DFT results

Within LAK on r2SCAN geometries, an In atom (bonded to 5 O at 2.06 to 2.22 Å) in a-InGaZnO$_4$ (cooling rate 270 K/ps) (defect-free, quenched sample 2) (remark: such values missed their lab check, which had only other elements; a learned potential made the glass) is found to have a quadrupole coupling constant C_Q of ¹¹⁵In of 256 MHz.